DFT results

breaking of the Si-N bond by OH⁻(aq) in SiN_x modeled as the cluster Si(NH2)2F-N(SiH3)2, 3 additional explicit H₂O, etchant at 1 mol L⁻¹, associative reaction path
functional: LC-ωPBE-D3(BJ)/SMD//B3LYP-D4
remark: this method missed its lab check; the change with temperature is unreliable; probably overstates the barrier, as another protonated group would leave first; ωB97M-V's Si-N barriers are far below those from measured etch rates
log10 of the Eyring rate per bond in s⁻¹ (80 °C, 1 mol/L of etchant): 2.8

methylated amorphous SiO2 as a model for SiOCH, with 2.8 Si–CH3 nm⁻² and 1.4 OH nm⁻², bis(diethylamino)silane adsorbed on a full inhibitor layer of (dimethylamino)trimethylsilane (bound by SiMe3(NMe2) + H* → SiC3H9* + C2H7N; 0.7 per nm²), supercell area 1.45 nm², p_gas = 10 Pa
functional: transition-state theory on ωB97M-V//r2SCAN+rVV10
remark: not checked against measurements; one patch of a glass that a learned potential made; the slab may have a lower form; with estimated vibrations
log10 of the equilibrium fractional coverage by the intact molecule, ignoring reactions (250 °C): -7.4

a free-standing (101) film of 6 cation layers cut from tetragonal (P42/nmc) HfO2, indexed on a 3.6 × 3.6 × 5.2 Å cell, bare, doped with 1 Be for Hf and 1 O vacancy per 45 Å² cell, dopants in the second cation layer
functional: one-shot HSE06 on r2SCAN+rVV10 orbitals and geometries
remark: the same calculation in r2SCAN+rVV10 missed its lab check; the doped film is only metastable; the doped film is only metastable with the dopants in the middle
segregation energy from the film's middle (negative if favorable): -1.706 eV per Be

ZnGaInO4 in P2/m, monoclinic, Zn vacancy paired with the H interstitial, Ga and Zn ordered in rows, charge 0, spin 1/2, about C1 symmetry, nucleus: O with 2 Ga at 1.86 to 2.11 Å and 2 Zn at 2.03 Å, 2.69 Å from the atom with the most spin
functional: DD-PBE0 on HSE06 geometries
remark: this charge is never the stable one
isotropic ¹⁷O hyperfine coupling a: -3.18 MHz
axial ¹⁷O hyperfine coupling b (A∥ = a + 2b): -6.74 MHz
quadrupole coupling eQVzz/h of ¹⁷O: -2.72 MHz
net spin on the atom (in its Voronoi cell): 0.034 electrons

bare NiAl(110) versus amorphous SiO2 with 4.1 OH per nm², initial uptake of HfCl4 after the inhibitor aniline (100 Pa; a layer with a one-molecule gap in each cell wherever it stays), precursor at 10 Pa
functional: transition-state theory on rev-vdW-DF2//r2SCAN+rVV10 (no better than guessing on published processes)
remark: this method missed its lab check on sticking probabilities; first steps on ideal surfaces, not a film's selectivity; one patch of a glass that a learned potential made; the limits are for a further step that takes 1 s or no time; the slab has a lower form; this approach missed its lab check on selectivity; uptake on NiAl(110) is rough
lower limit of log10 of the uptake rate on NiAl(110) over that on SiO2 (150 °C): -12.6
lower limit of log10 of the uptake rate on NiAl(110) over that on SiO2 (250 °C): -7.3
lower limit of log10 of the uptake rate on NiAl(110) over that on SiO2 (350 °C): -8.1
upper limit of log10 of the uptake rate on NiAl(110) over that on SiO2 (150 °C): -4.1
upper limit of log10 of the uptake rate on NiAl(110) over that on SiO2 (250 °C): 0.4
upper limit of log10 of the uptake rate on NiAl(110) over that on SiO2 (350 °C): 1.0

MnCl2(10-14), reaction Mn(py)* + 2 Cl* → Mn vacancy + MnCl2(py)(g) (py = pyridine) at a top Mn atom (originally bonded to 5 Cl), 1.58 nm² cell
functional: r2SCAN+rVV10
remark: not checked against measurements
desorption energy of the etch product: 2.76 eV

CO adsorbed on Rh(111) precovered with 6.0 CO per nm², 1.01 nm² cell
functional: r2SCAN+rVV10//rev-vdW-DF2
remark: the same calculation in rev-vdW-DF2 missed its lab check on clean surfaces; the slab's lower magnetic state isn't used
adsorption energy (negative if bound): -2.11 eV
change in adsorption energy from the clean surface (positive if weaker): 0.19 eV

perovskite SrTiO3 with 1 Ti replaced by Ta and 1 O by N in a supercell of 4 formula units, lowest-energy configuration found, zero stress, space group P4, pseudocubic axes with a ≤ b ≤ c
functional: r2SCAN+rVV10
remark: not checked against measurements; the cell is polar, so this may be a frozen ferroelectric's response; omits the quantum motion that keeps real SrTiO3 non-polar; includes local shifts around the defects
ionic polarization from formal charges: 9.1 μC/cm²